Formula & Symmetry & Case & Method & Remark & Result \\
\hline
a-In$_2$O$_3$ & - & In atom (bonded to 6 O at 2.10 to 2.36 Å), pristine, quenched model 5 & LAK on r2SCAN geometries & such values missed their lab check, which had only other elements; a learned potential made the glass & C_Q(¹¹⁵In) 255 MHz \\
amorphous GaZnO_x (Ga/Zn = 1/1) & - & Ga atom (bonded to 5 O and 1 H; to 5 O without the defect; 1.80 Å from the defect) at interstitial H (charge -1; as H on metal; nearest metals Zn at 1.7 Å, Ga at 1.8 Å, Zn at 3.1 Å, Zn at 3.2 Å and Ga at 3.2 Å) & HSE06 on r2SCAN geometries & such values missed their lab check; a learned potential made the glass; usually not the lowest form at this charge & gallium-71 quadrupolar coupling C_Q -12.6 MHz \\
titanium monosilicide (TiSi) & Pnma & Br hopping between interstitial positions, in its equilibrium configuration Br kicks out a host Si atom and occupies its site & RPBE on rescaled r2SCAN geometries & not checked against measurements; the lowest interstitial has a host atom off its site, which may take a high barrier to reach; in the undisturbed crystal it would dissolve less, bind to vacancies more strongly and perhaps move faster; the small cell strains the interstitial, raising its energy; the small cell strains the saddle, raising its energy; reaching this path from the most stable site may cost more & migration energy for three-dimensional diffusion excluding zero-point energy 1.63 eV; 3D diffusion barrier with r2SCAN zero-point correction 1.62 eV \\
molybdenum monocarbide (MoC) & P$\bar{6}$m2 & vacancy-mediated Sn diffusion, replacing molybdenum, with a molybdenum-site vacancy as its partner & PBEsol on r2SCAN geometries & not checked against measurements; the host rearranges differently round the pair and the lone vacancy & binding energy of the solute–vacancy pair (positive values mean binding) 1.29 eV \\
bare TiN(100) & - & N atom (in C4H10N; bonded to H and C, and to Ti of the surface) of the adsorbed product of the step SiH2(NHtBu)2 → SiH2(NHtBu)* + NHtBu*, coverage 0.86 per nm² & r2SCAN ΔSCF on r2SCAN+rVV10 geometries & not checked against measurements; the program warned about the relaxation's electronic state; the product may have lower forms; the hole is probably overscreened in this small cell & core-level N 1s binding-energy shift (relative to N bonded to H, C and Si in gaseous SiH2(NHtBu)2, after adding the adsorbate-free surface's work function) -3.15 eV; final-state (screening) part of the N 1s shift (relative to N bonded to H, C and Si in gaseous SiH2(NHtBu)2, after adding the adsorbate-free surface's work function) -2.56 eV \\
pristine (010) surface of β-Ga$_2$O$_3$ & - & ordered monolayer of the carboxylic acid C11H5F17O2 (R-COOH → RCOO* + H*, R = 1H,1H,2H,2H-perfluorodecyl, H* on a surface anion), coverage 1.46 molecules nm⁻², 1 per surface cell & rev-vdW-DF2 & not checked against measurements; the uncoated surface has a lower, rebuilt form & reaction energy per molecule relative to the uncoated surface and gas-phase molecules (negative = favorable) -3.78 eV; monolayer formation energy per unit area from the uncoated surface and the gas (negative if favourable) -5.5 eV/nm² \\
the aqueous cleavage of the Ge-Si bond of Ge(SiH3)(OH)2-SiH3 (a cluster model of SiGe) by water & - & 6 further explicit waters, in pure water, direct path with no adduct & r2SCAN-D4/SMD//B3LYP-D4 & this method missed its lab check; in ωB97M-V/SMD it lies below a neighboring minimum, so is no barrier from that side & Gibbs free energy of TS2 (2 H transfers) relative to the separated reactants at 25 °C 120.5 kJ/mol \\
O-vacancy defect near the interface between HfSiO$_4$ and Si(001) & - & in amorphous HfSiO$_4$, 5.6 Å from interface 1 (HfSiO$_4$ on the top Si(001) surface), site bonded to 1 Hf and 1 Si & HISS & one site in one model; a metastable level in HSE06; not converged with the cell's size; a lower structure may be missing; the same calculation in HSE06 missed its lab check & trap energy E$_T$ − E$_V$ for the +2/+1 transition, referenced to the Si valence band 0.12 eV \\
3-atom Sn cluster on a free-standing MoS$_2$ monolayer with 1/16 of the top-layer S atoms removed & - & not reacted with the substrate & DFT (PBEsol) & the same calculation in r2SCAN+rVV10 missed its lab check; the flat form isn't level & energy of the heaped or upright form relative to the flat-lying form 0.42 eV \\
titanium disilicide (TiSi$_2$) & Cmcm & interstitial I atom, energetically most favorable site, I dislodges Si and takes its place, 6 Ti and 9 Si around I, host Si moved off regular sites & DFT (r2SCAN) & - & I Bader charge -0.72 e; volume of the I atom's Bader basin 23.7 Å3 \\
2H-aluminium nitride & - & defect pair of a Zn substitutional on Al and a Ti substitutional on Al, energetically preferred configuration in each charge state & hybrid DFT (HSE06) & not checked against measurements & ΔE$_f$ (q = -1, E$_F$ = E$_{VBM}$) at a hydrostatic volume change ΔV/V$_0$ = -1.5% 174 meV; ΔE$_f$ (q = -1, E$_F$ = E$_{VBM}$) at a hydrostatic volume change ΔV/V$_0$ = +1.5% -172 meV; change in defect formation energy at -2% biaxial strain in the (001) plane for charge state -1, with the Fermi level at the VBM 630 meV; change in defect formation energy at +2% biaxial strain in the (001) plane for charge state -1, with the Fermi level at the VBM -666 meV; change in defect formation energy at -1% strain under uniaxial stress along [100] for charge state -1, most favorable orientation, Fermi level at the VBM 112 meV; change in defect formation energy at +1% strain under uniaxial stress along [100] for charge state -1, most favorable orientation, Fermi level at the VBM -125 meV \\
bare (0001) β-Si$_3$N$_4$ & - & C atom (bonded to 2 H and C, and to Si of the surface) of intact adsorbed GaEt3, surface coverage 0.67 nm⁻² & PBEsol ΔSCF on r2SCAN+rVV10 geometries & its lab check passed, but had no case like this; the surface is metastable, as it has a lower form; partly dissociated, with a bond stretched by over 18%; at best metastable, as a reacted form is lower & C 1s binding energy (referenced to the vacuum level of the adsorbate-free surface, calibrated to one measured line) 290.16 eV \\